| formula | space group | functional | remark | result | experiment |
|---|---|---|---|---|---|
| PtGe(001)/hexagonal Si3N4(10-10) | - | r²SCAN+rVV10 | this method failed a lab check: work of separation | work of separation 2.09 J m⁻² | - |
| P42/nmc HfO2(101) on Fm-3m Rb2TeCl6(111) | - | r²SCAN+rVV10 with HSE06 band edges | - | valence band step from Rb2TeCl6 to HfO2 -0.328 eV; conduction band step from Rb2TeCl6 to HfO2 2.90 eV | - |
| VTc(100)/SrSnO3(010) | - | r²SCAN+rVV10 | - | d_min (film–substrate) 1.95 Å; dipole potential step across the interface 0.820 eV | - |
| Pt(100)/monoclinic HfO2(111) Schottky contact, fit 2 | - | r²SCAN+rVV10 with HSE06 band edges | this method failed a lab check: a barrier's change between two metals on one substrate | n-SBH 2.57 eV; p-SBH 3.09 eV | Pt on HfO2: Schottky barrier for electrons 3.3 eV (film, from band gap minus valence band offset, XPS), Schottky barrier for holes 2.8 eV (film, 298 K, insulator valence band top to Pt Fermi level, XPS valence band spectra) |
| Fm-3m NaCl(100) on Pna21 ZnCl2(100), fit 2 | - | r²SCAN+rVV10 | - | work of separation 0.377 J m⁻²; d_min (film–substrate) 2.36 Å; dipole potential step across the interface -1.58 eV | - |
| interface between amorphous Hf2P2O9 and GaN | - | r²SCAN with hybrid band edges | a learned potential made the glass; this method failed a lab check: barrier for electrons | electron barrier height 3.42 eV | - |
| Ti(10-10)/AlN(11-20), fit 2 | - | r²SCAN+rVV10 | this method failed a lab check: work of separation | work of separation 3.41 J m⁻² | - |
| Fm-3m Na2S(111) on Pm-3m PbTiO3(100) | - | r²SCAN+rVV10 with HSE06 band edges | - | valence band step from PbTiO3 to Na2S 0.421 eV; conduction band step from PbTiO3 to Na2S 1.30 eV | - |
| F-43m ZnSe(110) on Pnma CaSnO3(100), fit 2 | - | r²SCAN+rVV10 with HSE06 band edges | - | valence band step from CaSnO3 to ZnSe 2.79 eV; conduction band step from CaSnO3 to ZnSe 0.927 eV | - |
| BeO(10-10)/SnS(100) | - | r²SCAN+rVV10 | - | work of separation 0.395 J m⁻²; d_min (film–substrate) 2.71 Å; dipole potential step across the interface -0.288 eV | - |
| WC(11-20)/Rh(111), fit 4 | - | r²SCAN+rVV10 | - | work of separation 5.12 J m⁻²; d_min (film–substrate) 1.99 Å; V_CPD -0.516 eV | - |
| RbCl(100)/Ba3SiO5(001) | - | r²SCAN+rVV10 | - | work of separation 0.335 J m⁻²; d_min (film–substrate) 2.84 Å; dipole potential step across the interface 0.695 eV | - |
| Ca3Pt on top of amorphous HfO2 | - | r²SCAN with HSE06 band edges | a learned potential made the glass; doubtful | p-SBH 4.57 eV | - |
| SrTiO3(100)/Ag2ZnSnS4(001) interface | - | r²SCAN+rVV10 with HSE06 band edges | - | valence band step from Ag2ZnSnS4 to SrTiO3 -1.48 eV; conduction band step from Ag2ZnSnS4 to SrTiO3 0.529 eV | - |
| MgTaOs2 | Fm-3m, cubic | r²SCAN | - | shear elastic modulus 109 GPa; Young modulus 284 GPa | - |
| PbTiO3/CaSnO3 grown on NdScO3(001) | - | a dielectric-dependent hybrid+SOC | - | valence band step from CaSnO3 to PbTiO3 1.87 eV; calculated E_g(PbTiO3) 2.33 eV; calculated E_g(CaSnO3) 4.69 eV | - |